Task: estimate the vdW-DF-cx+U result for GaNi2BiO6 [R3] (remark: doubtful: the run may have ended in a false, metastable or unconverged electronic or spin state).
Answer: magnetic moment 0.18 μ_B/atom

Q: What does PET-OMat-S+D3(BJ) (machine-learned potential) give for BiCa4Te2Br [Cccm]?
A: The G_Hill is 23.35 GPa, the Young's modulus (Voigt–Reuss–Hill average) is 58.11 GPa, the Γ-point frequency of the computational cell's topmost phonon branch is 223.7 cm-1, the energy relative to the I4/mmm ordering is 17.58 meV per atom, the Poisson's ratio from the Hill-averaged bulk and shear moduli is 0.244 and the aggregate compressional wave velocity VP is 3.829 km/s.

Task: estimate the PBEsol result for VSe [P6_3/mmc] (remark: not the ground state).
Answer: density of states within about 0.2 eV of the Fermi energy 0.964 states/eV per atom, average vF 2.248 10⁵ m/s, spin polarisation in the vicinity of the Fermi level 43.18 % and maximum site-projected spin moment 1.816 Bohr magnetons

Q: What does PBEsol give for Ba2Mg6PbSi2 [Cm]?
A: The enthalpy of formation is -0.26 eV atom⁻¹.

Task: estimate the PET-OMAD-S (machine-learned potential) result for Pd2RuMg3Ge3 [P-62m].
Answer: volume per atom 15.8 Å³/atom

Task: estimate the HSE06 result for cubic TaPb2ScO6 [Fm-3m].
Answer: calculated lowest direct bandgap 3.650 eV

Q: What does Stillinger-Weber (force field) give for Cd7Se3Te4 [R3m]?
A: The elastic stiffness c44 is 21.69 GPa, the Poisson's ratio from the Hill-averaged bulk and shear moduli is 0.284, the aggregate compressional wave velocity VP is 3.663 km/s, the transverse wave speed cT in a polycrystalline solid is 2.010 km/s and the θD from the mean sound velocity is 212.0 K.

Task: estimate the HSE06 result for NaTe3 [C2/m].
Answer: calculated band gap 0.00 eV

Task: estimate the v2-sregTM result for GaPd2Mn [I4/mmm].
Answer: density of states within about 0.2 eV of the Fermi energy 0.324 states/eV per atom, average vF 5.818 10⁵ m/s, spin polarisation in the vicinity of the Fermi level -10.73 % and maximum site-projected spin moment 3.747 Bohr magnetons

Q: What does r2SCAN-L give for Al4CuIr5 [P4/mmm]?
A: The calculated band gap is 0.00 eV.

Task: estimate the HSE06 result for cubic K2TeBr6 [Fm-3m] (-2% uniaxial strain along [001]).
Answer: electron effective mass 0.40 mₑ

Q: What does r2SCAN+D3(BJ) give for C6H3Cl3 [C2/c] (-0.8% biaxial strain in the (001) plane)?
A: The electron effective mass is 3.75 mₑ.

Q: What does MS-B86bl give for CdSiAs2 [Amm2] (remark: doubtful: it includes the strain energy of another functional's geometry)?
A: The energy relative to the I-42d ordering is 142.6 meV per atom.

Q: What does BLYP give for LiRbSiF6 [P312]?
A: The electron effective mass is 0.61 mₑ.

Task: estimate the LDA result for AuSrO2 [Cmmm] (remark: doubtful: it includes the strain energy of another functional's geometry).
Answer: enthalpy of formation -1.67 eV atom⁻¹

Q: What does r2SCAN give for Mo8Nb2Ta [C2/m]?
A: The volume per atom is 16.2 Å³/atom.

Q: What does vdW-DF2 give for CaFeNiSi2 [C2] (remark: doubtful: it includes the strain energy of another functional's geometry)?
A: The enthalpy of formation is -0.40 eV atom⁻¹.

Q: What does vdW-DF give for Pt8Nb3Zr [Immm] (remark: doubtful: it includes the strain energy of another functional's geometry)?
A: The enthalpy of formation is -0.77 eV atom⁻¹.

Task: estimate the GAM result for Sn4CuAu2 [C2/m] (at 0.5 GPa).
Answer: density of states within about 0.2 eV of the Fermi energy 0.339 states/eV per atom

Task: estimate the optPBE-vdW result for CuFeAg2P2O8 [P-4] (+1.5% uniaxial strain along [001]).
Answer: magnetic moment 0.31 μ_B/atom

Task: estimate the HSE06+D3(BJ) result for ScHSSe [Cmc2_1] (+3% biaxial strain in the (010) plane, other dimensions held).
Answer: electron effective mass 1.05 mₑ

Task: estimate the EAM (force field) result for Au6PdMg [I4/mmm].
Answer: B0 146 GPa

Q: What does SevenNet-0 (machine-learned potential) give for Ca2Ag2ZrSe4S [Cm]?
A: The G_Hill is 18.41 GPa, the Young's modulus (Voigt–Reuss–Hill average) is 49.06 GPa, the Poisson's ratio from the Hill-averaged bulk and shear moduli is 0.332, the aggregate compressional wave velocity VP is 3.788 km/s, the transverse wave speed cT in a polycrystalline solid is 1.899 km/s and the θD from the mean sound velocity is 220.1 K.

Task: estimate the PBEsol result for AgCu2In5 [Cm] (-1.6% biaxial strain in the (001) plane).
Answer: volume per atom 19.8 Å³/atom

Q: What does HSE06 give for delafossite AlAgO2 [R-3m] (-0.8% uniaxial strain along [1-100])?
A: The ⟨ε⊥⟩ is 0.148 %.

Task: estimate the PBEsol result for CdScPdNi [P4/nmm].
Answer: volume per atom 15.9 Å³/atom

Q: What does GFN1-xTB (tight binding) give for Ag6Pd [R-3m] (at 10 GPa)?
A: The volume per atom is 17.3 Å³/atom.

Task: estimate the PBEsol result for Rh2Al3 [P-3m1].
Answer: density of states within about 0.2 eV of the Fermi energy 0.569 states/eV per atom, G_Hill 57.76 GPa, Young's modulus (Voigt–Reuss–Hill average) 154.7 GPa, elastic stiffness c11 243.7 GPa, elastic stiffness c12 116.7 GPa and elastic stiffness c13 108.6 GPa

Task: estimate the r2SCAN result for C14 Laves phase Re2U (+3% uniaxial strain along [0001]).
Answer: lattice parameter a 5.453 Å, c-axis lattice parameter 8.396 Å, mass density 18.75 g/cc, mean nearest-neighbour (NN) spacing 2.663 Å, minimum first-shell coordination distance d_min of U 2.688 Å and largest U–ligand distance in the first coordination shell 2.688 Å
Experimentally, unstrained Re2U (MgZn2 type, P63/mmc) has a = 5.433, c = 8.561 Å (high-temperature form).

Q: What does PBEsol give for CdPbSe2 [I-42d] (remark: doubtful: the cell is unstable against strain in DFT)?
A: The elastic stiffness c11 is 50.13 GPa, the elastic stiffness c12 is 41.22 GPa, the elastic stiffness c13 is 39.00 GPa, the elastic stiffness c33 is 40.04 GPa and the elastic stiffness c44 is 0.17 GPa.

Task: estimate the HSE03 result for Sn3Ag2Ni2 [Amm2].
Answer: density of states within about 0.2 eV of the Fermi energy 0.425 states/eV per atom

Q: What does r2SCAN give for Pd7Hg [Fm-3m]?
A: The mass density is 12.57 g/cc, the mean nearest-neighbour (NN) spacing is 2.806 Å, the lattice parameter a is 7.935 Å and the mean bond length between the Hg site and its 12 nearest neighbours is 2.806 Å.